Simulation summary

Calculations on the neutral point defect V_Zr (site 1 of 5) in HfZr12Al3 (space group P4/mmm) (32 atoms/cell) with DFT-HSE06 yield a density of states N(E) averaged over approximately EF ± 0.4 eV of 0.820 states/eV per atom.
With DFT-HSE06, we obtain for the neutral point defect V_Rh in Rh2ZnIn5 (space group P42/m) (32 atoms/cell) a density of states N(E) averaged over approximately EF ± 0.4 eV of 0.229 states/eV per atom.
With optPBE-vdW, we obtain for Ti2Rh9Zn (space group P4/mmm) a density of states N(E) averaged over approximately EF ± 0.4 eV of 0.922 states/eV per atom.
With DFT-PBEsol, we obtain for the neutral point defect V_Sc in Sc3In (space group Pm-3m) (32 atoms/cell) a density of states N(E) averaged over approximately EF ± 0.4 eV of 1.368 states/eV per atom.
Calculations on Ta4Cu3 (space group P6/mmm) with mBEEF yield a density of states N(E) averaged over approximately EF ± 0.4 eV of 0.797 states/eV per atom.
With r2SCAN+SOC, we obtain for the point defect Hf_Ti in Ti2AlC MAX phase (sublattice concentration 1/16) a density of states N(E) averaged over approximately EF ± 0.4 eV of 0.362 states/eV per atom.
Calculations on Mg4Au2Zn (space group R-3m) with DFT-PBEsol yield a density of states N(E) averaged over approximately EF ± 0.4 eV of 0.285 states/eV per atom.
With DFT-r2SCAN, we obtain for the neutral point defect He_i in PdRhSe3 (space group R-3) (30 atoms/cell) a density of states N(E) averaged over approximately EF ± 0.4 eV of 0.506 states/eV per atom.
Calculations on the point defect O_C (next to 6 Zr) in Hf3Zr3C2N4 (space group P3m1) (sublattice concentration 1/6) with DFT (LDA) yield a density of states N(E) averaged over approximately EF ± 0.4 eV of 0.272 states/eV per atom.
Calculations on the point defect Hg_Au in PdAu (space group R-3m) (sublattice concentration 1/16) with DFT-r2SCAN yield a density of states N(E) averaged over approximately EF ± 0.4 eV of 0.614 states/eV per atom.
Calculations on the neutral point defect Ge_Ni (12-fold site) in Ni6Zn2Ge (space group P-62m) (27 atoms/cell) with r2SCAN+rVV10 yield a density of states N(E) averaged over approximately EF ± 0.4 eV of 0.742 states/eV per atom.
With DFT (LDA), we obtain for the point defect Pb_Ga in RhPtGa4 (space group P4/mmm) (sublattice concentration 1/16) a density of states N(E) averaged over approximately EF ± 0.4 eV of 0.465 states/eV per atom.
Calculations on Pt7Ag6 (space group R-3m) with r2SCAN+SOC (remark: doubtful) yield a density of states N(E) averaged over approximately EF ± 0.4 eV of 0.488 states/eV per atom.
Calculations on Cd substituting for In (6-fold site) in In7Sn3 (space group P63mc) (1 in 28) with HSEsol yield a density of states N(E) averaged over approximately EF ± 0.4 eV of 0.453 states/eV per atom.
With DFT-HSE06, we obtain for the point defect Gd_Ba in Ba2Nb5O9 (space group P4/mmm) (sublattice concentration 1/4) a density of states N(E) averaged over approximately EF ± 0.4 eV of 0.130 states/eV per atom, a degree of spin polarisation around EF of 7.51 %, a total magnetization of the cell of 7.445 μ_B and a largest atomic spin magnetic moment of 6.954 μ_B.
With DFT-r2SCAN, we obtain for the point defect Cd_Ta in alpha-Ta2C (space group P-3m1) (sublattice concentration 1/18) a density of states N(E) averaged over approximately EF ± 0.4 eV of 0.267 states/eV per atom.